Computed values

| Formula | Space group | Functional | Result |
|---|---|---|---|
| tetragonal BaPtBr₄ | I4̄m2 | r2SCAN + SOC | valence spin splitting 22 meV; valence spin splitting coefficient α 0.12 eV Å; conduction spin splitting 24 meV |
| tetragonal KNa₄CuO₂Se | P4/mmm | r2SCAN + SOC | valence spin splitting 0.00 meV; valence spin splitting coefficient α 0.00 eV Å; conduction spin splitting 0.00 meV; conduction spin splitting coefficient α 0.00 eV Å |
| tetragonal Ba₂Sr₂Bi₂Se | I4/mmm | r2SCAN + SOC | valence spin splitting 0.00 meV; valence spin splitting coefficient α 0.00 eV Å; conduction spin splitting 0.00 meV; conduction spin splitting coefficient α 0.00 eV Å |
| monoclinic NaAl₂O₂(PO₄) | C2/c | r2SCAN + SOC | valence spin splitting 0.00 meV; valence spin splitting coefficient α 0.00 eV Å; conduction spin splitting 0.00 meV; conduction spin splitting coefficient α 0.00 eV Å |
| monoclinic NaScSn₂Cl₈ | P2/m | r2SCAN + SOC | valence spin splitting 0.00 meV; valence spin splitting coefficient α 0.00 eV Å; conduction spin splitting 0.00 meV; conduction spin splitting coefficient α 0.00 eV Å |
| monoclinic LaCuTe₂ | P2₁/c | r2SCAN + SOC | valence spin splitting 0.00 meV; valence spin splitting coefficient α 0.00 eV Å; conduction spin splitting 0.00 meV; conduction spin splitting coefficient α 0.00 eV Å |
| monoclinic TlYBr₄ | C2/m | r2SCAN + SOC | valence spin splitting 0.00 meV; valence spin splitting coefficient α 0.00 eV Å; conduction spin splitting 0.00 meV; conduction spin splitting coefficient α 0.00 eV Å |
| triclinic C₁₂H₈O₄ | P1̄ | r2SCAN + SOC | valence spin splitting 0.00 meV; valence spin splitting coefficient α 0.00 eV Å; conduction spin splitting 0.00 meV; conduction spin splitting coefficient α 0.00 eV Å |
| Na2BrCl | R-3m | r2SCAN + SOC | valence spin splitting 0.00 meV; valence spin splitting coefficient α 0.00 eV Å; conduction spin splitting 0.00 meV; conduction spin splitting coefficient α 0.00 eV Å |
| monoclinic LaInSn₂Br₈ | P2/m | r2SCAN + SOC | valence spin splitting 0.00 meV; valence spin splitting coefficient α 0.00 eV Å; conduction spin splitting 0.00 meV; conduction spin splitting coefficient α 0.00 eV Å |
| tetragonal K₂YbMgAs₂ | P4̄m2 | r2SCAN + SOC | valence spin splitting 36 meV; conduction spin splitting 0.00 meV |
| monoclinic BaGa₂ZrCl₈ | P2/m | r2SCAN + SOC | valence spin splitting 0.00 meV; valence spin splitting coefficient α 0.00 eV Å; conduction spin splitting 0.00 meV; conduction spin splitting coefficient α 0.00 eV Å |